## LiBGeO4 [I-4], -0.8% biaxial strain in the (001) plane
GGA-PBEsol results
E_strained − E_unstrained: 0.684 meV atom⁻¹
mean in-plane normal stress in the tension-positive convention: -1.047 GPa

## rock-salt TiN [Fm-3m, cubic], -1% uniaxial strain along [111]
GFN1-xTB (tight binding) results
E_strained − E_unstrained: 0.656 meV atom⁻¹
uniaxial tensile stress (negative in compression): -2.683 GPa

## CdCl2-type CdBr2, +4.5% uniaxial strain along [11-20], other dimensions held
PET-OMat-S+D3(BJ) (machine-learned potential) results
E_strained − E_unstrained: 7.524 meV atom⁻¹
uniaxial tensile stress (negative in compression): 1.742 GPa

## wurtzite ZnS [P63mc], +3% biaxial strain in the (0001) plane
DFT-LDA results
E_strained − E_unstrained: 16.37 meV atom⁻¹
mean in-plane normal stress in the tension-positive convention: 4.676 GPa

## anatase TiO2, +3% biaxial strain in the (110) plane
GGA-PBEsol results
E_strained − E_unstrained: 12.85 meV atom⁻¹
mean in-plane normal stress in the tension-positive convention: 6.202 GPa

## cristobalite-like BPO4, +0.5% biaxial strain in the (001) plane
r²SCAN results
E_strained − E_unstrained: -0.032 meV atom⁻¹
mean in-plane normal stress in the tension-positive convention: 0.441 GPa

## rhombohedral GaBAs2 [R3m, rhombohedral], -1.5% uniaxial strain along [0001]
GGA-PBEsol results
E_strained − E_unstrained: 2.791 meV atom⁻¹
uniaxial tensile stress (negative in compression): -3.188 GPa

## fluorite CaF2, +1% uniaxial strain along [001]
r²SCAN results
E_strained − E_unstrained: 0.157 meV atom⁻¹
uniaxial tensile stress (negative in compression): 1.499 GPa

## wurtzite SiC, -0.75% biaxial strain in the (10-10) plane
PBE+D3(BJ) results
E_strained − E_unstrained: 2.111 meV atom⁻¹
mean in-plane normal stress in the tension-positive convention: -4.286 GPa

## rock-salt CaO, +2.4% biaxial strain in the (001) plane
rigid-ion Morse (force field) results
E_strained − E_unstrained: 13.03 meV atom⁻¹
mean in-plane normal stress in the tension-positive convention: 5.933 GPa

## hexagonal ordered Ge0.5Si0.5C [P-6m2, hexagonal], -3% uniaxial strain along [1-100]
PBE+D3 results
E_strained − E_unstrained: 18.07 meV atom⁻¹
uniaxial tensile stress (negative in compression): -12.11 GPa

## orthorhombic lithium carbide (LiC) [Immm, orthorhombic], +1.6% biaxial strain in the (001) plane, other dimensions held
WC results
E_strained − E_unstrained: 2.341 meV atom⁻¹
mean in-plane normal stress in the tension-positive convention: 1.967 GPa

## CaZn2Sb2 [P-3m1], -1% biaxial strain in the (0001) plane
r²SCAN results
E_strained − E_unstrained: 1.933 meV atom⁻¹
mean in-plane normal stress in the tension-positive convention: -1.248 GPa

## wurtzite ZnO [P63mc, hexagonal], -1% biaxial strain in the (0001) plane
PET-MAD-S 1.6 (machine-learned potential) results
E_strained − E_unstrained: 1.664 meV atom⁻¹
mean in-plane normal stress in the tension-positive convention: -2.275 GPa

## tetragonal HfSiC2 [P-4m2, tetragonal], +1.5% biaxial strain in the (001) plane, other dimensions held
LAK results
E_strained − E_unstrained: 6.702 meV atom⁻¹
mean in-plane normal stress in the tension-positive convention: 5.399 GPa

## Ni3Si [Pm-3m], +0.8% uniaxial strain along [111]
GFN1-xTB (tight binding) results
E_strained − E_unstrained: 0.250 meV atom⁻¹
uniaxial tensile stress (negative in compression): 0.403 GPa